| formula | case | method | remark | isotropic ²⁷Al hyperfine coupling a [MHz] | axial ²⁷Al hyperfine coupling b (A∥ = a + 2b) [MHz] |
|---|---|---|---|---|---|
| 2H-AlN | S_N-Li_Al pair, charge +2, spin 3/2, about C3v symmetry, nucleus: Al with 4 N at 1.87 to 1.89 Å, 1.89 Å from the atom with the most spin, mean of 6 alike | DD-PBE0 on HSE06 geometries | the ground state is unsure; the isotropic part lacks core polarization | -9.16 | 0.29 |
| theta-Al2O3 | H_i-V_O pair, charge 0, spin 1/2, on the O site with 3 Al at a mean 1.79 Å, about Cs symmetry, nucleus: Al with 3 O at 1.76 to 1.80 Å and 1 H at 1.93 Å, with the most spin, mean of 2 alike | r²SCAN on HSE06 geometries | this charge is never the stable one; the isotropic part lacks core polarization | 423 | 26.2 |